Computed values

At the r2SCAN level, orthorhombic Sc11Pt4In9 (Cmmm) shows a nearest neighbours (Sc–Pt) of 2.68 Å, a nearest neighbours (Pt–In) of 2.95 Å and a nearest neighbours (Sc–In) of 3.04 Å.
According to r2SCAN+rVV10, monoclinic Tl3TeS3 (C2/m) has a nearest neighbours (Te–S) of 2.39 Å and a nearest neighbours (Tl–S) of 2.80 Å.
At the r2SCAN level, La2Pd2Pt5Sb (P4/mbm) shows a nearest neighbours (Pd–Pt) of 2.69 Å, a nearest neighbours (La–Pd) of 2.74 Å and a nearest neighbours (Pt–Sb) of 2.91 Å.
According to r2SCAN+rVV10, C44H26 (P-1) has a nearest neighbours (C–H) of 1.08 Å and a nearest neighbours (C–C) of 1.36 Å.
According to r2SCAN, orthorhombic Dy4O4Se3 (Amm2) has a nearest neighbours (Dy–O) of 2.20 Å and a nearest neighbours (Se–Se) of 2.46 Å.
According to r2SCAN, tetragonal BaPd2AsP (I4/mmm) has a nearest neighbours (Pd–P) of 2.43 Å, a nearest neighbours (Pd–As) of 2.62 Å and a nearest neighbours (Ba–P) of 3.37 Å.
At the r2SCAN+rVV10 level, C7H4Ag3O5P (P21/c) shows a nearest neighbours (H–C) of 1.08 Å, a nearest neighbours (C–O) of 1.27 Å, a nearest neighbours (C–C) of 1.39 Å, a nearest neighbours (P–O) of 1.53 Å and a nearest neighbours (Ag–O) of 2.25 Å.
According to r2SCAN, tetragonal NaLiNiH4 (I4mm) has a nearest neighbours (Ni–H) of 1.58 Å, a nearest neighbours (Li–H) of 2.06 Å and a nearest neighbours (Na–H) of 2.20 Å.
According to r2SCAN+rVV10, CuPO4 (Cc) has a nearest neighbours (P–O) of 1.52 Å and a nearest neighbours (Cu–O) of 1.82 Å.
At the r2SCAN level, monoclinic Sc4RhSb (P2_1/m) shows a nearest neighbours (Sc–Rh) of 2.66 Å and a nearest neighbours (Sc–Sb) of 2.95 Å.
At the r2SCAN+rVV10 level, rhombohedral Li3CmTe3 (R-3) shows a nearest neighbours (Li–Te) of 2.76 Å and a nearest neighbours (Cm–Te) of 3.12 Å.
At the r2SCAN+U level, Na2LiNpO4 (P2/m) shows a nearest neighbours (Np–O) of 1.97 Å, a nearest neighbours (Li–O) of 2.05 Å and a nearest neighbours (Na–O) of 2.34 Å.